{"compound": "Sn5Mg", "space_group": "#187", "method": "DFT-PBEsol", "atomic volume [Å³/atom]": 25.5}
{"compound": "Au4Hf", "space_group": "#87", "system": "+1% uniaxial strain along [001]", "method": "LDA (VWN)", "average DOS within approximately ±0.2 eV of the Fermi level [states/eV per atom]": 0.291}
{"compound": "AlFe4Ge3", "space_group": "#229", "method": "RPA@PBEsol", "remark": "doubtful: it includes the strain energy of another functional's geometry", "E_mix (ref. FeAl and FeGe, both Pm-3m) [meV/atom]": -33.24}
{"compound": "ThLi2K2S4", "space_group": "#12", "method": "DFT-PBEsol", "remark": "without LO-TO splitting", "maximum zone-center phonon frequency (no LO-TO splitting) [cm^-1]": 408}
{"compound": "TeBr3", "space_group": "Cm", "system": "at 0.5 GPa", "method": "r2SCAN+D3(BJ)", "remark": "without LO-TO splitting", "maximum zone-center phonon frequency (no LO-TO splitting) [cm^-1]": 228}
{"compound": "ZrPSe", "space_group": "#71", "method": "PET-OMat-S (machine-learned potential)", "remark": "without LO-TO splitting", "maximum zone-center phonon frequency (no LO-TO splitting) [cm^-1]": 304}
{"compound": "Zn4YMg2", "space_group": "#139", "method": "DFT-r2SCAN", "atomic volume [Å³/atom]": 18.2}
{"compound": "ZrHfCa2Sb4", "space_group": "#10", "method": "r2SCAN+SOC", "average DOS within approximately ±0.2 eV of the Fermi level [states/eV per atom]": 0.181}
{"compound": "VCdMgO4", "space_group": "#8", "method": "optB88-vdW", "magnetic moment [μB per atom]": 0.14}
{"compound": "CuTiHf", "space_group": "#107", "system": "-3% uniaxial strain along [100]", "method": "DFT-r2SCAN", "lattice constant c [Å]": 10.98, "calculated density [g/cm^3]": 9.636, "mean nearest-neighbour (NN) spacing [Å]": 2.719, "shortest center-to-vertex distance in the Ti coordination polyhedron [Å]": 2.648, "distance from titanium to the furthest atom in its first coordination sphere [Å]": 3.472, "average Poisson strain [%]": 0.943}
{"compound": "MgCaSe2", "space_group": "#123", "method": "DFT-r2SCAN", "lattice constant a [Å]": 4.053, "lattice constant c [Å]": 5.736, "calculated density [g/cm^3]": 3.917, "mean nearest-neighbour (NN) spacing [Å]": 2.866}
{"compound": "silver indium telluride", "space_group": "#122", "system": "+2.25% uniaxial strain along [110]", "method": "AM05", "min. optical phonon freq. at Γ (imag. as negative) [cm^-1]": 32.67}
{"compound": "LaPtSi", "space_group": "I41md", "system": "-1.5% biaxial strain in the (001) plane", "method": "DFT-PBEsol", "remark": "doubtful", "E(ε) − E(0) [meV/atom]": 4.749}
{"compound": "Sn2Cd2Mg2Se5S", "space_group": "#8", "method": "DFT (LDA)", "remark": "doubtful: the gap is so narrow that the bands may be crossed or inverted", "calculated band gap [eV]": 0.11}
{"compound": "LaAuGa2", "space_group": "R-3m", "system": "+1.5% biaxial strain in the (0001) plane", "method": "DFT-PBEsol", "min. optical phonon freq. at Γ (imag. as negative) [cm^-1]": 73.49}
{"compound": "Pb2SrCs2Se4", "space_group": "#12", "system": "-0.5% biaxial strain in the (001) plane", "method": "DFT-r2SCAN", "distance from cesium to the furthest atom in its first coordination sphere [Å]": 4.531, "strain perpendicular to the (001) plane [%]": 0.368}
{"compound": "Pt4Co", "space_group": "#87", "method": "DFT-PBEsol", "atomic volume [Å³/atom]": 14.3}
{"compound": "InCuSnS3", "space_group": "P21/m", "method": "SevenNet-l3i5 (machine-learned potential)", "K0 [GPa]": 34}
{"compound": "AlMgTlI2Br4", "space_group": "#5", "method": "PET-OMAD-S+D3(BJ) (machine-learned potential)", "ΔHf [eV atom⁻¹]": -1.27}
{"compound": "AlRuCl6", "space_group": "#166", "method": "rVV10", "remark": "not the ground state", "atomic volume [Å³/atom]": 30.1}
{"compound": "Cu7Si", "space_group": "Fm-3m", "system": "-1% uniaxial strain along [110]", "method": "PET-OMAD-S (machine-learned potential)", "atomic volume [Å³/atom]": 11.4}
{"compound": "Sn3Ag2Au2Ba2Ge", "space_group": "#5", "method": "PET-OMat-S (machine-learned potential)", "remark": "doubtful: the cell and its end members may not have kept one structure", "E_mix (ref. BaAuAgGe2 and BaAuAgSn2, both I-4m2) [meV/atom]": -5.348}
{"compound": "MoZn3N4", "space_group": "#31", "system": "-3% biaxial strain in the (001) plane, other dimensions held", "method": "PBEsol+U", "calculated band gap [eV]": 2.43}
{"compound": "Zn3BeSe3Te", "space_group": "#156", "method": "DFT-PBEsol", "ΔHf [eV atom⁻¹]": -0.56}